| crystal | symmetry | system | method | remark | result |
|---|---|---|---|---|---|
| monoclinic MoW2NbS8 | Pm | two-dimensional (2D) nanosheet, 2 layers | r2SCAN+D3(BJ) | - | average nearest-neighbor distance ⟨dNN⟩ 2.407 angstrom; thickness excluding van der Waals radii 9.201 angstrom; mean layer spacing 6.060 angstrom |
| orthorhombic CoAgF4(010) surface | Cmmm | 3.6 Å film | HSE06 | not the ground state | average nearest-neighbor distance ⟨dNN⟩ 1.997 angstrom; film thickness measured between the outermost atomic centers 2.428 angstrom; smallest interatomic separation 1.880 angstrom |